First-principles data

formula & case & functional & remark & ⁶⁷Zn C_Q [MHz] \\
\hline
reduced-density amorphous InGaZnO$_4$ (ρ = 5.53 g cm⁻³) & Zn atom (bonded to 4 O at 1.92 to 1.98 Å), defect-free, quenched sample 4 & LAK on r2SCAN geometries & such values missed their lab check; a learned potential made the glass & 16.5 \\